Computed values

ordered Mg₀.₄Cd₀.₂Zn₀.₄Te (I4̄m2, no. 119), (100) facet, 8.9 Å thick film by PBEsol => electron affinity (EA) 3.59 eV
Ti₃Rh₆Sn₂Ge (Immm, no. 71) by PET-OMAD-S (machine-learned potential) => transverse elastic wave velocity in the polycrystal 2.757 km/s, Debye temperature from elastic constants 374.8 K
Ta6W5Ru (Immm) by LDA => density of states N(E) averaged over approximately EF ± 0.4 eV 0.547 states/eV per atom
Y3Sb2Te (P-3m1), (11-20) surface, 8.6 Å film by r²SCAN => vacuum work function 3.47 eV
Ti₂Sn₃Se₁₀ (C2/m, no. 12), freestanding sheet, 1-layer by MACE-MPA-0 (machine-learned potential) (remark: doubtful: it includes the strain energy of another functional's geometry) => E_f -0.62 eV/atom
Bi₂Te₂S (C2/m, no. 12) by rev-vdW-DF2 => polycrystalline shear modulus in the Voigt-Reuss-Hill approximation 19.57 GPa, Hill Young's modulus EH 48.71 GPa, ν_VRH 0.244
ordered In₀.₇₅Al₀.₂₅As₀.₇₅Sb₀.₂₅ (Pmm2, no. 25), S_Sb, 1 of 4 replaced by AM05 => calculated ε(lowest unoccupied) − ε(highest occupied) 0.000 eV
cubic BaZrO3 (Pm-3m), Zn substituting for Zr, 1 in 8 by r²SCAN (remark: doubtful) => total spin moment ms of the cell 1.845 μ_B, maximum local spin moment 0.192 μ_B
LaCuO3 (Ama2) by r²SCAN+rVV10 => E_f -2.29 eV/atom
ordered Ba₀.₅Sr₀.₅RuO₃ (I4̄2m, no. 121) by optB88-vdW => density of states N(E) averaged over approximately EF ± 0.4 eV 0.634 states/eV per atom, spin polarisation of the electronic states near the Fermi level -5.21 %, maximum local spin moment 0.963 μ_B
RuCo₄Ni₂ (I4mm, no. 107), neutral V_Ru, 35-atom supercell, referenced to the pure elements by PBEsol => formation energy E_f 1.37 eV
Cu5Al2Si (I4/mmm), (100) surface, 9.4 Å film by PBEsol (remark: doubtful) => density of states N(E) averaged over approximately EF ± 0.2 eV 0.384 states/eV per atom